The (010) face of Al2InSc2N5 (Imm2) (8.8 Å film) was studied in r²SCAN, where its IP equals 4.3 eV.